{"compound": "CoNiSn2", "space_group": "Pmm2, no. 25", "system": "+2.4% uniaxial strain along [100], other dimensions held", "method": "DFT (PBE)", "density of states within about 0.2 eV of the Fermi level [states/eV per atom]": 0.627, "mean Fermi velocity [10⁵ m/s]": 2.748, "spin polarisation near the Fermi level [%]": -56.06, "largest spin moment on one atom [μB]": 0.538, "energy relative to the unstrained cell [meV/atom]": 3.779, "uniaxial stress, positive in tension [GPa]": 2.729}
{"compound": "Co2AgAl3", "space_group": "Cm", "system": "at 4.5 GPa", "method": "SCAN", "density of states within about 0.2 eV of the Fermi level [states/eV per atom]": 0.453}
{"compound": "Ta6AgAl", "space_group": "Pm-3, no. 200", "system": "+1.5% biaxial strain in the (001) plane, other dimensions held", "method": "SCAN", "density of states within about 0.2 eV of the Fermi level [states/eV per atom]": 1.302}
{"compound": "VNbO4", "space_group": "I-4m2, no. 119", "method": "DFT (PBE)", "density of states within about 0.2 eV of the Fermi level [states/eV per atom]": 0.543, "spin polarisation near the Fermi level [%]": 89.31, "largest spin moment on one atom [μB]": 1.518}
{"compound": "RuNi2Si6", "space_group": "P-3m1, no. 164", "system": "+1.5% shear strain between [11-20] and [1-100]", "method": "DFT (PBE)", "density of states within about 0.2 eV of the Fermi level [states/eV per atom]": 0.257, "energy relative to the unstrained cell [meV/atom]": 0.457, "shear stress [GPa]": 0.694}
{"compound": "NbRu", "space_group": "P4/mmm, no. 123", "system": "at 6 GPa", "method": "rSCAN", "density of states within about 0.2 eV of the Fermi level [states/eV per atom]": 1.092, "mean Fermi velocity [10⁵ m/s]": 4.923}
{"compound": "SnCN2", "space_group": "Ima2, no. 46", "method": "DFT (PBEsol)", "density of states within about 0.2 eV of the Fermi level [states/eV per atom]": 0.083}
{"compound": "SiSeH2", "space_group": "P4/mmm", "system": "on the lattice of SiTeH2", "method": "rev-vdW-DF2", "density of states within about 0.2 eV of the Fermi level [states/eV per atom]": 0.432}
{"compound": "HfVO4", "space_group": "R-3m, no. 166", "method": "LAK", "density of states within about 0.2 eV of the Fermi level [states/eV per atom]": 0.449, "spin polarisation near the Fermi level [%]": 100, "largest spin moment on one atom [μB]": 1.141}
{"compound": "CuZnO2", "space_group": "P4/nmm", "system": "on the lattice of SnZnO2", "method": "rev-vdW-DF2", "remark": "doubtful", "density of states within about 0.2 eV of the Fermi level [states/eV per atom]": 0.266}
{"compound": "HfTa2Nb2C5", "space_group": "R-3m, no. 166", "system": "-1.5% biaxial strain in the (0001) plane", "method": "DFT (PBE)", "density of states within about 0.2 eV of the Fermi level [states/eV per atom]": 0.288, "energy relative to the unstrained cell [meV/atom]": 10.18, "mean in-plane stress, positive in tension [GPa]": -9.302}
{"compound": "AlMoGeN", "space_group": "P-6m2, no. 187", "system": "at 1.5 GPa", "method": "DFT (PBEsol)", "density of states within about 0.2 eV of the Fermi level [states/eV per atom]": 0.508}
{"compound": "CuGaBTe4", "space_group": "I-4", "system": "-2% uniaxial strain along [001]", "method": "DFT (PBEsol)", "density of states within about 0.2 eV of the Fermi level [states/eV per atom]": 0.405}
{"compound": "awaruite (Ni3Fe)", "method": "r2SCAN meta-GGA", "density of states within about 0.2 eV of the Fermi level [states/eV per atom]": 0.594, "mean Fermi velocity [10⁵ m/s]": 3.892, "spin polarisation near the Fermi level [%]": -58.02, "largest spin moment on one atom [μB]": 3.163, "experiment": "ordered moment = 2.99 μB (Cu3Au type, for Fe, ordered state)"}
{"compound": "AgCuIn2", "space_group": "Pmm2, no. 25", "method": "DFT-LDA", "density of states within about 0.2 eV of the Fermi level [states/eV per atom]": 0.286, "mean Fermi velocity [10⁵ m/s]": 9.301}
{"compound": "Zn3As2", "space_group": "Pn-3m, no. 224", "system": "on the lattice of Zn3P2", "method": "r2SCAN meta-GGA", "density of states within about 0.2 eV of the Fermi level [states/eV per atom]": 0.107}
{"compound": "WMo", "space_group": "Cmmm", "system": "+4.5% biaxial strain in the (010) plane, other dimensions held", "method": "DFT-LDA", "density of states within about 0.2 eV of the Fermi level [states/eV per atom]": 0.576, "mean Fermi velocity [10⁵ m/s]": 7.495, "energy relative to the unstrained cell [meV/atom]": 121.7, "mean in-plane stress, positive in tension [GPa]": 25.71}
{"compound": "PtNiSi", "space_group": "F-43m, no. 216", "method": "DFT (PBEsol)", "density of states within about 0.2 eV of the Fermi level [states/eV per atom]": 0.539, "mean Fermi velocity [10⁵ m/s]": 5.496}
{"compound": "RuBr3", "space_group": "P63/mcm, no. 193", "method": "DFT-LDA", "density of states within about 0.2 eV of the Fermi level [states/eV per atom]": 0.655}
{"compound": "MoAl2", "space_group": "I4/mmm, no. 139", "method": "WC", "density of states within about 0.2 eV of the Fermi level [states/eV per atom]": 0.923, "mean Fermi velocity [10⁵ m/s]": 3.031}
{"compound": "V2AlC MAX phase", "space_group": "P63/mmc", "method": "r2SCAN meta-GGA", "density of states within about 0.2 eV of the Fermi level [states/eV per atom]": 0.543}
{"compound": "TaWS2Se2", "space_group": "P-6m2, no. 187", "method": "PBE+D3(BJ)", "density of states within about 0.2 eV of the Fermi level [states/eV per atom]": 0.439}
{"compound": "AgInBi", "space_group": "Imm2", "system": "+1% uniaxial strain along [010]", "method": "r2SCAN meta-GGA", "density of states within about 0.2 eV of the Fermi level [states/eV per atom]": 0.403, "mean Fermi velocity [10⁵ m/s]": 10.08, "uniaxial stress, positive in tension [GPa]": 0.266}
{"compound": "TaNbN2", "space_group": "P-6m2", "system": "+4.5% uniaxial strain along [11-20]", "method": "r2SCAN meta-GGA", "density of states within about 0.2 eV of the Fermi level [states/eV per atom]": 0.055, "energy relative to the unstrained cell [meV/atom]": 35.03, "uniaxial stress, positive in tension [GPa]": 22.29}
{"compound": "TaReS4", "space_group": "P-6m2, no. 187", "method": "PBE+D3(BJ)", "density of states within about 0.2 eV of the Fermi level [states/eV per atom]": 0.675, "spin polarisation near the Fermi level [%]": 10.71, "largest spin moment on one atom [μB]": 0.262}
{"compound": "LiZn", "space_group": "R-3m, no. 166", "method": "DFT (PBE)", "density of states within about 0.2 eV of the Fermi level [states/eV per atom]": 0.331, "mean Fermi velocity [10⁵ m/s]": 9.758}
{"compound": "ZrN", "space_group": "P63/mmc", "system": "+1% uniaxial strain along [0001], other dimensions held", "method": "PBEsol+SOC", "density of states within about 0.2 eV of the Fermi level [states/eV per atom]": 0.399, "mean Fermi velocity [10⁵ m/s]": 4.517}
{"compound": "IrCoSi4", "space_group": "P4/mmm, no. 123", "method": "DFT (PBEsol)", "density of states within about 0.2 eV of the Fermi level [states/eV per atom]": 0.352}
{"compound": "fluorite-type Al2Cu", "method": "PBE+D3(BJ)", "density of states within about 0.2 eV of the Fermi level [states/eV per atom]": 0.285, "mean Fermi velocity [10⁵ m/s]": 11.46}
{"compound": "delta-AuSn", "system": "+1% uniaxial strain along [1-100]", "method": "DFT (PBE)", "density of states within about 0.2 eV of the Fermi level [states/eV per atom]": 0.333, "mean Fermi velocity [10⁵ m/s]": 11.29, "energy relative to the unstrained cell [meV/atom]": 0.083, "uniaxial stress, positive in tension [GPa]": 0.213}
{"compound": "TiRu2Al", "space_group": "P4/mmm, no. 123", "method": "r2SCAN meta-GGA", "density of states within about 0.2 eV of the Fermi level [states/eV per atom]": 0.587, "mean Fermi velocity [10⁵ m/s]": 4.013}
{"compound": "Heusler LuAu2In", "system": "+1.5% biaxial strain in the (001) plane", "method": "r2SCAN meta-GGA", "density of states within about 0.2 eV of the Fermi level [states/eV per atom]": 0.381, "mean Fermi velocity [10⁵ m/s]": 9.277, "energy relative to the unstrained cell [meV/atom]": 1.345, "mean in-plane stress, positive in tension [GPa]": 0.926}